Computed values

Formula, Space group, Case, Theory, Remark, Result
the aqueous reaction H3PO4 + Si(OH)3(OS(O)2(OH)) → Si(OH)3(OP(O)(OH)2) + H2SO4, -, "undissociated molecules at 1 mol/L in pure water, no explicit solvent", r2SCAN-D4/SMD//B3LYP-D4, checked against only a few measurements, Gibbs energy of reaction at 25 °C -6.7 kJ/mol
B2 RuAl, -, Ir incorporated on the Al sublattice (Ir_Al), DFT-PBEsol, not checked against measurements, relaxation volume 2.4 Å³; local moment on the solute 0.6 μB; change in the total moment from the defect 1.4 μB; slope of the formation energy with tensile biaxial strain in the (001) plane -35 meV/%; slope of the formation energy with tensile strain under uniaxial stress along [100] -12 meV/%
interstitial H at the interface between SiO2 and Si0.75Ge0.25(001) strained to the Si lattice, -, "2.0 Å deep in the amorphous SiO2 measured from interface #2, number of bonds: 1 to O for charge +1 e, 1 to H for charge -1 e", DFT-HSE06, one site in one model; a metastable level; the defect moves or rebonds away from this site; its depth differs with its charge; this method missed its lab check, transition level above valence band of Si0.75Ge0.25 (0/-1) 0.59 eV; transition level below conduction band of Si0.75Ge0.25 (0/-1) 0.32 eV; transition level above valence band of amorphous SiO2 (0/-1) 4.86 eV; transition level below conduction band of amorphous SiO2 (0/-1) 2.61 eV
orthorhombic LuCoGe2, "Cmcm, #63", "crystal structure from r2SCAN, cell edges a, c, b in order of increasing length", HSE06 + Boltzmann transport with a constant mean free path, the same calculation in r2SCAN missed its lab check; so anisotropic that a polycrystal's value can lie far from the mean, apparent carrier density from the size of the mean Hall coefficient at 295 K 4.45 ×10²² cm⁻³; Hall mobility at 295 K per nm of mean free path 1.05 cm²/(V s)
Si2CN4, Aea2, P on C's site, DFT-HSE06, this charge state isn't settled, "distance from the P atom to its nearest neighbour, N (charge -3) 1.57 Å; displacement of the P atom from the lattice site (charge -3) 1.20 Å"
GaAs, -, "Al interstitial (Al_i), in the q = +3 charge state", DFT-HSE06, -, distance from Al to As (the 4 nearest As) 2.48 Å; stretching force constant between Al and As (the 4 nearest As) 4.6 eV/Å²; distance from Al to Ga (the 6 nearest Ga) 2.96 Å; stretching force constant between Al and Ga (the 6 nearest Ga) 1.9 eV/Å²
anatase TiO2 co-doped with 1 Ga and 1 Ta on Ti sites per 8 formula units, -, "lowest-energy configuration found, relaxed to zero stress, space group P-42m", r2SCAN+rVV10, not checked against measurements, mean bond length of Ti 1.947 Å; shortest bond of Ti 1.891 Å; effective coordination number of Ti 5.9; largest displacement of Ti from its ideal site 0.06 Å; mean bond length of Ga 1.965 Å; shortest bond of Ga 1.935 Å
In-Zn-O in the amorphous phase (In:Zn at. ratio 1:2), -, "In atom (bonded to 6 O; 2.25 Å from the defect) at an O vacancy holding two H (charge 0; as two H on metals; the missing O was bonded to 4 In; nearest metals In at 2.3 Å, In at 2.6 Å, In at 2.6 Å, In at 2.8 Å and Zn at 3.0 Å)", DFT-r2SCAN, "such values missed their lab check, which had only other elements; a learned potential made the glass", quadrupole coupling C_Q of ¹¹⁵In -130 MHz; field-gradient asymmetry η 0.65
gas-phase reaction ZrF3(OH) → ZrF3 + OH, -, -, a collision-limit estimate on ωB97M-V//PBE0-D3(BJ), not checked against measurements, log10 of an upper bound on the high-pressure rate constant in s⁻¹ (200 °C) -42.0; log10 of an upper bound on the high-pressure rate constant in s⁻¹ (300 °C) -31.7; log10 of an upper bound on the high-pressure rate constant in s⁻¹ (400 °C) -24.5
amorphous indium gallium zinc oxide with an atomic ratio of In:Ga:Zn = 4:1:1, -, "In atom (bonded to 5 O; 2.76 Å from the defect) at interstitial H (charge +1; as a hydroxyl; nearest metals In at 2.4 Å, In at 2.8 Å, In at 2.8 Å, In at 2.9 Å and Ga at 3.0 Å)", DFT-r2SCAN, "such values missed their lab check, which had only other elements; a learned potential made the glass", quadrupole coupling C_Q of ¹¹⁵In -200 MHz; field-gradient asymmetry η 0.60
first intermediate in the aqueous oxidation of the Ge-Si bond of GeH(SiH3)(OH)-SiH3 (a cluster model of SiGe) by H2O2, -, "3 further explicit waters, etchant at 1 mol/L, multistep oxidation; at this point: with the bond whole", B3LYP-D4/C-PCM, -, Ge-Si distance (bond to the leaving group) 2.964 Å
adsorbed CHF3 on clean NiAl(110), -, "molecular adsorbate, areal density 1.08 nm⁻²", r2SCAN+rVV10, this method missed its lab check, adsorption energy (negative if bound) -0.21 eV
the gas-phase dissociative ionization e⁻ + Ti(O)H2 → TiH2⁺ (rearranged) + O + 2 e⁻, -, -, PBE0-D3(BJ)//ωB97X-D3(BJ), not checked against measurements, thermochemical threshold energy at 0 K 13.57 eV
amorphous InGaZnO4, -, "O atom (bonded to 2 In and 1 Ga; 2.81 Å from the defect) at an O vacancy (charge 0; the missing O was bonded to 1 In, 2 Ga and 1 Zn; nearest metals Ga at 1.5 Å, Ga at 1.7 Å, Zn at 2.2 Å, In at 2.4 Å and Ga at 3.5 Å)", DFT-r2SCAN, such values missed their lab check; a learned potential made the glass, quadrupole coupling C_Q of ¹⁷O 4.54 MHz; field-gradient asymmetry η 0.37
t-phase ZrO2 (P42/nmc) with 6.25% Lu (cation-site basis) and 1.56% compensating O vacancies (O-site basis), -, "no applied stress, one SQS realization with cell contents Zr30Lu2O63", DFT-HSE06, not checked against measurements, shortest edge of the pseudocubic cell 5.086 Å; middle edge of the pseudocubic cell 5.091 Å; longest edge of the pseudocubic cell 5.177 Å
fourth intermediate in the aqueous cleavage of the Si-O bond of Si(NH2)2(OH)-OSiH3 (a cluster model of silicon oxynitride) by water (helped by H3PO4), -, "3 further explicit waters, etchant at 1 mol/L, associative path; at this point: adduct", B3LYP-D4/C-PCM, -, Si-O distance (bond to the leaving group) 1.763 Å
amorphous indium gallium zinc oxide with an atomic ratio of In:Ga:Zn = 1:1:4, -, "O atom (of a hydroxyl; neighbours Zn at 2.00 Å (which has 4 O), In at 2.28 Å (5 O), In at 2.42 Å (3 O); H at 0.979 Å; 0.98 Å from the defect) at interstitial H (charge -1; as a hydroxyl; nearest metals Zn at 2.5 Å, Zn at 2.6 Å, In at 2.7 Å, In at 2.8 Å and Zn at 2.9 Å)", DFT-r2SCAN, "such values missed their lab check; a learned potential made the glass; it may ionize in a larger cell; metals trap two of the electrons, and in HSE06 such forms are almost never as stable as charge +1", quadrupole coupling C_Q of ¹⁷O -5.63 MHz; field-gradient asymmetry η 0.22
β-Si3N4(0001) with 6.0 OH and 6.0 NH per nm², -, "reaction O-H* + Ru(acac)2(CO)2 → O-Ru(acac)(CO)2* + Hacac (Ru(acac)2(CO)2 = bis(acetylacetonato)dicarbonylruthenium), 1.50 nm² cell, gas at 10 Pa", transition-state theory on r2SCAN+rVV10, this method missed its lab check on sticking probabilities; the saddle may be that of another motion; the slab has a lower form, "log10 of the net rate per site in s⁻¹, ignoring competing reactions (150 °C) -7.4; log10 of the net rate per site in s⁻¹, ignoring competing reactions (250 °C) -6.0; log10 of the net rate per site in s⁻¹, ignoring competing reactions (350 °C) -5.4; log10 of the net rate per site in s⁻¹, ignoring competing reactions (450 °C) -5.0"
reaction of OH⁻(aq) with the silicon nitride model cage Si4(NH)6 that breaks the Si–N bond of Si(OH)-NH at one corner (remaining corners terminated with H), -, "3 added explicit waters, c(etchant) = 1 mol/L, along the associative path", PBE0-D3(BJ)/SMD//B3LYP-D4, this method missed its lab check; the change with temperature is unreliable; ωB97M-V's Si-N barriers are far below those from measured etch rates, "log10 of the Eyring rate per bond in s⁻¹ (80 °C, 1 mol/L of etchant) 3.4"
gaseous RuO(OH)2, -, name: dihydroxooxoruthenium, ωB97M-V without VV10//ωB97X-D3(BJ), not checked against measurements; a ground state's spin is unsure, mean static electronic polarizability 7.26 Å³
Au, Fm-3m, "Mn migration by the vacancy mechanism, path: the lowest for long-range travel, on Au's site, paired with a vacancy of Au", DFT-PBEsol, a rival form or path lies close; this method missed its lab check, migration volume (positive if pressure raises the barrier) 3.3 Å³; slope of the migration barrier with tensile biaxial strain in the (111) plane (minimum over orientations) -27 meV/%; slope of the migration barrier with tensile biaxial strain in the (111) plane (maximum over orientations) -18 meV/%; slope of the migration barrier with tensile strain under uniaxial stress along [100] (minimum over orientations) -51 meV/%; slope of the migration barrier with tensile strain under uniaxial stress along [100] (maximum over orientations) 21 meV/%
aqueous equilibrium [HfF5(H2O)2]⁻ + F⁻ ⇌ [HfF6]²⁻ + 2 H2O, -, -, PBE0-D3(BJ)/SMD//B3LYP-D4 with no outer waters, the same calculation in ωB97M-V/SMD missed its lab check; the method's mean absolute error on like measurements is 8.8 log units, log10 of the binding constant at 25 °C 21.1
amorphous indium gallium zinc oxide with an atomic ratio of In:Ga:Zn = 5:1:6, -, "O atom (neighbours Zn at 1.87 Å (which has 3 O), In at 2.11 Å (6 O), In at 2.17 Å (6 O); 3.08 Å from the defect) at an O vacancy (charge +1; the missing O was bonded to 1 In, 1 Ga and 1 Zn; nearest metals Zn at 1.7 Å, Ga at 1.9 Å, In at 2.7 Å, Zn at 3.3 Å and Zn at 3.3 Å)", DFT-r2SCAN, not checked against measurements; a learned potential made the glass; it may ionize in a larger cell; this form is never the stable one in HSE06, isotropic ¹⁷O hyperfine coupling -40.5 MHz; principal ¹⁷O hyperfine value (smallest in size) -30.5 MHz; principal ¹⁷O hyperfine value (middle in size) -30.7 MHz; principal ¹⁷O hyperfine value (largest in size) -60.4 MHz
dissociative electron capture by gaseous IrOBr to give IrO⁻ and atomic bromine, -, -, r2SCAN-D4//ωB97X-D3(BJ), not checked against measurements, thermochemical threshold energy at 0 K 1.55 eV
aqueous oxidation of the Si-Si bond of Si(SiH3)(OH)2-SiH3 (a cluster model of silicon) by H2O2 with H3O⁺, -, "+3 explicit H2O, [preassociated etchant] = 1 M, stepwise oxidation", B3LYP-D4/C-PCM, this method missed its lab check, Gibbs energy rise at 25 °C (between the two points that set ωB97M-V's barrier) 79.3 kJ/mol
the first intermediate in the aqueous oxidation of the In-P bond of In(OH)2(H2O)-PH2 (a cluster model of InP) by H2O2 with H3O⁺, -, "3 further explicit waters, etchant at 1 mol/L, its parts already together, multistep oxidation; at this point: with the bond whole and no new group other than water on the metal after the oxidant has split", ωB97M-V/SMD//B3LYP-D4, -, In-P Wiberg bond order (bond to the leaving group) 0.60; intrinsic atomic orbital charge on the central In 1.45 e; intrinsic atomic orbital charge on the leaving P 0.78 e
corundum (Al2O3), -, "P incorporated on the O sublattice (P_O), N↑ − N↓ equivalent to 1 μB at q = +2 and 0 μB at q = +1, higher-lying local minimum at q = +1", DFT-HSE06, one charge is never the lowest (negative U), transition level above valence band (+2/+1) 2.77 eV; transition level below conduction band (+2/+1) 5.34 eV
bare Cu(111) surface, -, "O atom (bonded to H and C) of intact adsorbed EtCOOH, surface coverage 1.14 nm⁻²", RPBE ΔSCF on r2SCAN+rVV10 geometries, not checked against measurements, "core-level O 1s binding-energy shift (relative to O bonded to H and C in gaseous EtCOOH, after adding the adsorbate-free surface's work function) -1.80 eV"
the gas-phase dissociative electron attachment e⁻ + AsF2 → AsF⁻ + F, -, -, ωB97M-V//ωB97X-D3(BJ), not checked against measurements, thermochemical threshold energy at 0 K 3.55 eV
"initially bare Mo(110), after adsorbing 3.6 F per nm²", -, "reaction HF(g) → F(surface) + 1/2 H2(g), 0.84 nm² cell", RPBE//r2SCAN+rVV10, r2SCAN+rVV10 missed its lab check, mean reaction energy (from zero up to this coverage) -0.99 eV
bare W(110), -, "reaction Hf(NEtMe)4 → C12H31HfN4* + H* (by C-H scission; Hf(NEtMe)4 = tetrakis(ethylmethylamido)hafnium) at a full inhibitor layer of (dimethylamino)trimethylsilane (bound by SiMe3(NMe2) → SiC5H14N* + ½ H2; 2.0 per nm²), less one molecule per cell,, 1.48 nm² cell", r2SCAN+rVV10, not checked against measurements, "transition-state energy (relative to the separated reactants) -1.71 eV; activation barrier (from the adsorbed state) 0.44 eV; shift of the transition-state energy by the inhibitor (inhibited less uninhibited surface, each at its best site) 1.70 eV; reaction energy (from the separated reactants to the adsorbed products) -3.41 eV"
"m-Hf0.5Zr0.5O2 (010) slab in vacuum (P21/c, 6 cation layers)", -, "27 Å² in-plane cell with alternate Hf and Zr layers, 2 O removed and 2 NH substituted at each of the two surfaces", r2SCAN on r2SCAN+rVV10 geometries, not checked against measurements, "surface energy (mean of both faces, relative to the crystal and free NH3 and H2O at 0 K) 2.79 J/m2; energy relative to the bulk monoclinic (P21/c) phase and free NH3 and H2O at 0 K 771.3 meV per cation; energy change from the bare film (per O replaced by NH, taking up NH3 and giving off H2O, negative if favorable) 1.100 eV"